Calculated properties

Formula, System, Theory, Remark, φ (uncoated substrate) [eV]
bare Ir(111) substrate, "ordered monolayer of the sulfonic acid C8H18O3S (R-SO3H → RSO3* + ½ H2, R = octyl), coverage 5.24 molecules nm⁻², 1 per surface cell", optB88-vdW on rev-vdW-DF2 geometries, not checked against measurements; noisy by about 0.05 eV, 5.77
clean TiN(100), "ordered monolayer of the carboxylic acid C19H38O2 (R-COOH → RCOO* + ½ H2, R = octadecyl), coverage 3.2 molecules nm⁻², 2 per surface cell", optB88-vdW on rev-vdW-DF2 geometries, not checked against measurements; noisy by about 0.05 eV, 3.19
clean ZrN(100), "ordered monolayer of the carboxylic acid C19H38O2 (R-COOH → RCOO* + ½ H2, R = octadecyl), coverage 4.77 molecules nm⁻², 1 per surface cell", optB88-vdW on rev-vdW-DF2 geometries, not checked against measurements; noisy by about 0.05 eV, 2.71
clean RuAl(110), "ordered monolayer of the phosphonic acid C6H7O3P (R-PO(OH)2 → RPO3* + H2, R = phenyl), coverage 3.19 molecules nm⁻², 2 per surface cell", BEEF-vdW on rev-vdW-DF2 geometries, not checked against measurements; r2SCAN+rVV10's magnetism here may be an artefact, 4.91